compound  symmetry  system  theory  lowest optical phonon at the zone centre (negative if imaginary) [cm⁻¹]
Ga2TeSe  R3m, rhombohedral  -2% biaxial strain in the (0001) plane  SevenNet-0+D3(BJ) (machine-learned potential)  42.73
2H-CuAlO2  P63/mmc, hexagonal  -  PBE  75.66